First-principles data

Calculations on HfI4 adsorbed on a full inhibitor layer of (dimethylamino)trimethylsilane (bound by SiMe3(NMe2) + H* → SiC3H9* + C2H7N; 2.8 per nm²) on amorphous SiO2 with 4.1 OH per nm² (1.45 nm² cell, gas at 10 Pa) with transition-state theory on ωB97M-V//r²SCAN+rVV10 (remark: not checked against measurements; one patch of a glass that a learned potential made; the slab has a lower form; with estimated vibrations) yield a log10(equilibrium coverage) of the molecularly adsorbed species at 250 °C, as a fraction of sites and with reactions neglected of -9.6.